DFT results

SrSnP2O8 (C2/m), Si substituting for P, 1 in 6
functional: DFT-PBEsol
total spin magnetic moment of the cell: 1 μB
largest single-site spin moment (m_max): 0.399 μB

tetragonal zinc orthotitanate, Si_Zn center (6-fold site), substituted fraction x = 1/8
functional: DFT-r2SCAN
total spin magnetic moment of the cell: 2 μB
largest single-site spin moment (m_max): 0.672 μB

monoclinic cesium tetraiodomercurate (#4), neutral Cs_i center, 28 atoms per supercell
functional: v2-sregTM
remark: doubtful
total spin magnetic moment of the cell: 1.014 μB

trigonal Pb6S5Te (#164), Bi_S center (site 2 of 3), substituted fraction x = 1/15
functional: DFT-r2SCAN
remark: doubtful: the moment doesn't fit the electron count, so bands are partly filled on this k-mesh
total spin magnetic moment of the cell: 0.778 μB
largest single-site spin moment (m_max): 0.154 μB

triclinic SrSi7P10 (#1), Ge_P center (site 3 of 10), substituted fraction x = 1/20
functional: r²SCAN+D3(BJ)-ATM
total spin magnetic moment of the cell: 1 μB
largest single-site spin moment (m_max): 0.246 μB

orthorhombic Nb2Tl5S4Cl9 (#71), Si_Tl center (6-fold site), substituted fraction x = 1/10
functional: DFT (LDA)
total spin magnetic moment of the cell: 1 μB
largest single-site spin moment (m_max): 0.610 μB

K2InBiCl6 (R3), neutral K interstitial, 30-atom cell
functional: r²SCAN+rVV10
total spin magnetic moment of the cell: 1 μB
largest single-site spin moment (m_max): 0.415 μB

RbNaMg2Bi2 (P4mm), neutral Mg vacancy, 24-atom cell
functional: DFT-PBEsol
remark: doubtful
total spin magnetic moment of the cell: 0.225 μB
largest single-site spin moment (m_max): 0.029 μB

orthorhombic barium scandium oxide Ba2Sc2O5 (#46), neutral V_O center (6-fold site), 36 atoms per supercell
functional: r²SCAN+D3(BJ)
total spin magnetic moment of the cell: 2 μB
largest single-site spin moment (m_max): 0.036 μB

stannite-type Cu2ZnGeTe4, Zr_Zn center, substituted fraction x = 1/4
functional: WC
remark: doubtful
total spin magnetic moment of the cell: 0.446 μB
largest single-site spin moment (m_max): 0.225 μB

trigonal zinc hafnium nitride ZnHfN2 (#156), Ge_N center (6-fold site), substituted fraction x = 1/18
functional: mTASK
total spin magnetic moment of the cell: 1 μB
largest single-site spin moment (m_max): 0.334 μB

ScAl2N3 (P-6m2), Hg substituting for Al (site 1 of 3), 1 in 12
functional: BEEF-vdW
total spin magnetic moment of the cell: 1.001 μB
largest single-site spin moment (m_max): 0.163 μB